DFT results

crystal	space group	functional	remark	elastic stiffness c44 [GPa]
MoPt2Co	P4/mmm	GGA-PBEsol	doubtful: differences from other cells or methods may come from unequal k-meshes, smearings or other settings	174.2